Calculated properties

α-cristobalite SiO2(101) with 4.9 OCH3 per nm², one impact of a neutral 25 eV Ar atom, incident along the normal, aimed at a point 0.1 Å from the highest Si atom, on a line that passes 1.24 Å from H 1.9 Å above the top and 1.33 Å from C 0.8 Å above the top, slab at 0 K; r²SCAN molecular dynamics (remark: the total energy wasn't well conserved; one trajectory, not a mean); maximum Si recoil energy in the slab: 1.95 eV; maximum O recoil energy in the slab: 6.69 eV; maximum C recoil energy in the slab: 3.13 eV; maximum H recoil energy in the slab: 1.09 eV